Relaxed structures from a DFT study of a free-standing 1.6 nm diameter [100] nanowire of TiN (Fm-3m); 90 atoms per repeat

They can include metastable forms, forms that only their symmetry keeps from distorting, and reference structures, such as a clean host or a free molecule. Many lattices were held, and may come from another functional.

A wire (45 N and 45 Ti atoms), relaxed in PBEsol:
90
Lattice="4.2346 0 0 0 26.3 0 0 -13.15 22.7765" pbc="T F F"
N 0 4.937 3.993
N 0 8.213 3.993
Ti 2.117 4.956 4.172
Ti 2.117 8.194 4.172
Ti 0 6.575 5.252
N 2.117 3.537 5.437
N 2.117 6.575 5.361
N 2.117 9.614 5.437
Ti 0 3.643 5.592
Ti 0 9.507 5.592
N 0 2.077 6.89
N 0 5.105 6.91
Ti 2.117 5.125 6.938
N 0 8.046 6.91
Ti 2.117 8.025 6.938
N 0 11.073 6.89
Ti 2.117 2.22 7.033
Ti 2.117 10.93 7.033
N 2.117 0.624 8.349
N 2.117 12.526 8.349
N 2.117 3.608 8.421
Ti 0 6.575 8.394
N 2.117 6.575 8.437
N 2.117 9.542 8.421
Ti 0 0.779 8.456
Ti 0 3.641 8.454
Ti 0 9.51 8.454
Ti 0 12.371 8.455
N 0 -0.82 9.75
Ti 2.117 -0.641 9.768
Ti 2.117 13.791 9.768
N 0 13.97 9.75
N 0 2.097 9.918
Ti 2.117 2.125 9.938
N 0 5.105 9.919
Ti 2.117 5.061 9.875
N 0 8.045 9.919
Ti 2.117 8.089 9.874
Ti 2.117 11.025 9.938
N 0 11.053 9.918
Ti 0 0.439 11.388
N 2.117 0.547 11.388
Ti 0 3.581 11.388
N 2.117 3.623 11.388
Ti 0 6.575 11.388
N 2.117 6.575 11.388
N 2.117 9.527 11.388
Ti 0 9.569 11.388
N 2.117 12.603 11.388
Ti 0 12.711 11.388
Ti 2.117 2.125 12.839
Ti 2.117 11.025 12.838
N 0 2.097 12.859
N 0 5.105 12.858
Ti 2.117 5.061 12.902
N 0 8.045 12.858
Ti 2.117 8.089 12.902
N 0 11.053 12.859
N 0 -0.82 13.026
Ti 2.117 -0.641 13.008
Ti 2.117 13.791 13.008
N 0 13.97 13.026
Ti 0 0.779 14.321
Ti 0 3.64 14.323
N 2.117 6.575 14.34
Ti 0 9.509 14.323
Ti 0 12.371 14.321
N 2.117 0.624 14.428
N 2.117 3.608 14.355
Ti 0 6.575 14.383
N 2.117 9.542 14.355
N 2.117 12.526 14.428
Ti 2.117 2.22 15.744
Ti 2.117 10.93 15.744
Ti 2.117 5.125 15.838
Ti 2.117 8.025 15.838
N 0 2.077 15.887
N 0 5.104 15.867
N 0 8.045 15.867
N 0 11.073 15.887
Ti 0 3.643 17.185
Ti 0 9.507 17.185
N 2.117 3.536 17.339
N 2.117 9.613 17.339
N 2.117 6.575 17.416
Ti 0 6.575 17.524
Ti 2.117 4.956 18.604
Ti 2.117 8.194 18.604
N 0 4.937 18.784
N 0 8.213 18.783

A wire (45 N and 45 Ti atoms), relaxed in r2SCAN:
90
Lattice="4.2346 0 0 0 26.3 0 0 -13.15 22.7765" pbc="T F F"
N 4.233 4.921 3.934
N 4.233 8.229 3.934
Ti 2.116 4.937 4.11
Ti 2.115 8.212 4.11
Ti 4.233 6.575 5.18
N 2.116 6.575 5.301
N 2.116 3.511 5.389
N 2.116 9.639 5.388
Ti 4.233 3.611 5.545
Ti 4.233 9.539 5.545
N 4.234 2.039 6.852
Ti 2.116 5.124 6.883
N 4.234 5.091 6.872
Ti 2.116 8.026 6.883
N 4.233 8.059 6.872
N 4.233 11.11 6.852
Ti 2.117 2.184 6.997
Ti 2.116 10.966 6.997
N 2.117 0.574 8.323
N 2.116 12.575 8.322
Ti 0 0.732 8.425
N 2.117 3.582 8.395
Ti 4.234 3.617 8.432
N 2.117 6.575 8.415
Ti 4.234 6.575 8.371
Ti 4.234 9.532 8.432
N 2.116 9.568 8.394
Ti 4.233 12.418 8.424
N 0 -0.879 9.735
Ti 2.118 -0.703 9.75
Ti 2.116 13.853 9.749
N 4.234 14.029 9.734
N 0 2.058 9.905
Ti 2.117 2.071 9.936
Ti 2.117 5.044 9.858
N 0 5.095 9.909
N 0 8.054 9.909
Ti 2.117 8.106 9.858
Ti 2.116 11.079 9.935
N 4.234 11.091 9.904
Ti 0.001 0.366 11.388
N 2.118 0.488 11.389
Ti 0 3.557 11.388
N 2.118 3.601 11.388
Ti 0 6.575 11.388
N 2.117 6.575 11.388
N 2.117 9.549 11.388
Ti 0 9.593 11.388
N 2.117 12.662 11.388
Ti 4.234 12.784 11.388
Ti 2.118 2.071 12.841
Ti 2.117 11.079 12.841
N 0.001 2.059 12.872
Ti 2.118 5.044 12.918
N 0 5.096 12.867
N 0 8.055 12.867
Ti 2.118 8.106 12.918
N 0 11.092 12.871
N 0.001 -0.879 13.042
Ti 2.119 -0.703 13.027
Ti 2.117 13.853 13.026
N 0 14.029 13.041
Ti 0.001 3.618 14.345
Ti 0 9.533 14.345
Ti 0.001 0.732 14.352
N 2.118 3.582 14.382
Ti 0.001 6.575 14.405
N 2.118 6.575 14.361
N 2.118 9.568 14.382
Ti 0 12.418 14.352
N 2.119 0.575 14.454
N 2.117 12.575 14.453
Ti 2.119 2.184 15.78
Ti 2.118 10.966 15.78
N 0.001 2.04 15.925
N 0.001 5.091 15.905
Ti 2.119 5.124 15.893
Ti 2.118 8.026 15.893
N 0.001 8.059 15.905
N 0.001 11.111 15.924
Ti 0.002 3.611 17.231
Ti 0.001 9.539 17.231
N 2.119 3.511 17.388
N 2.118 9.639 17.388
N 2.119 6.575 17.475
Ti 0.001 6.575 17.596
Ti 2.119 4.938 18.666
Ti 2.119 8.213 18.666
N 0.002 4.921 18.842
N 0.001 8.229 18.842
